Compound & Symmetry & System & Functional & Remark & Result & measured \\
\hline
orthorhombic HfPtAu7 & Imm2, orthorhombic & - & r²SCAN & - & formation energy -0.22 eV/atom & - \\
Sr2PtHg & R3m & - & GGA-PBEsol & - & lowest optical phonon at the zone centre (negative if imaginary) 48.81 cm⁻¹ & - \\
tetragonal Rh8Au & I4/mmm, tetragonal & (001) plane strained biaxially by -1% & r²SCAN & - & strain normal to the (001) plane 0.983 % & - \\
Mg2GeO4 & Fd-3m & at 5 GPa & HSE06 & - & electron effective mass 0.35 m_e & - \\
Mg2Cd3ZnO6 & P2/m & - & r²SCAN & doubtful & hole mass (harmonic mean over directions) 0.792 m_e & - \\
tetragonal Cd3LaZr2 & P4/mmm, tetragonal & lattice fixed to that of Mg3LaZr2 & BEEF-vdW & - & theoretical band gap 0.00 eV & - \\
delafossite cuprous aluminate & R-3m, rhombohedral & +2% [0001] uniaxial strain, lateral dimensions fixed & GGA-PBEsol & - & theoretical smallest direct gap 2.535 eV & - \\
C15 TaCo2 & - & - & r²SCAN & - & lattice constant a 6.754 Å; density 12.88 g/cm³; mean distance to the nearest neighbour 2.525 Å & a = 6.729 Å (β, f.c.c.); TaCo2 (α, MgZn2 type, P63/mmc): density 12.73 g/cm³ (X-ray density, X-ray diffraction) \\
BaCrF6 & R-3m & spins ferromagnetic & HSE06 & - & magnetic moment 0.25 μB/atom & - \\
rhombohedral KNaLiCu3P2 & R3m, rhombohedral & - & GGA-PBEsol & doubtful & reflectance at 589 nm 38.65 %; extinction coefficient at 589 nm 1.704 & - \\
W2Co3Ag3 & Amm2 & at 2.5 GPa & MS1 & - & volume 13.9 Å³/atom & - \\
Na2MgZnF6 & R3 & - & SevenNet-0 (machine-learned potential) & - & elastic constant C44 27.81 GPa; Poisson's ratio (Hill average) 0.300; longitudinal speed of sound in a polycrystal 5.452 km/s; transverse speed of sound in a polycrystal 2.916 km/s; elastic Debye temperature 417.4 K & - \\
rhombohedral VGaO2 & R-3m, rhombohedral & - & r²SCAN & - & formation energy -1.90 eV/atom & - \\
Y3PdIn5 & P-62m & - & GGA-PBEsol & - & bulk modulus 79 GPa & - \\
tetragonal Hf4Pd2AgAu5 & I4mm, tetragonal & I4mm-type order, 10% pairs of dissimilar atoms & MACE-MPA-0 (machine-learned potential) & - & volume 18.2 Å³/atom & - \\
tetragonal ordered InP0.4As0.6 & I-4m2, tetragonal & - & SOGGA11 & - & volume 27.9 Å³/atom & - \\
hexagonal MnWC2 & P6_3/mmc, hexagonal & lattice fixed to that of MnWN2 & HSE06 & doubtful & spin polarisation near the Fermi level 89.93 % & - \\
monoclinic MgRh6Pt & C2/m, monoclinic & - & PET-OMat-S (machine-learned potential) & without LO-TO splitting & highest zone-center phonon 311 cm-1 & - \\
tetragonal ordered Ni3Si0.5Ge0.5 & P4/mmm, tetragonal & +2% strain applied along the [100] axis & GGA-PBEsol & - & energy relative to the unstrained cell 3.052 meV/atom; uniaxial stress, positive in tension 4.734 GPa & - \\
monoclinic ordered In0.5Al0.5S & Cm, monoclinic & lattice fixed to that of InAlSe2 & GGA-PBEsol & - & theoretical band gap 1.27 eV & - \\
Zr2V2Si3 & C2/m & - & LDA & - & density of states within about 0.2 eV of the Fermi level 0.587 states/eV per atom & - \\
tetragonal La2Ni3MnSi4 & P-4m2, tetragonal & - & PET-OMat-S (machine-learned potential) & - & bulk modulus 98 GPa & - \\
monoclinic C4H6 & C2/m, monoclinic & - & HISS & doubtful & hole mass (harmonic mean over directions) 1.265 m_e & - \\
4H-germanium & P6_3/mmc, hexagonal & +3% strain applied along the [0001] axis & HSEsol & - & theoretical smallest direct gap 0.327 eV & - \\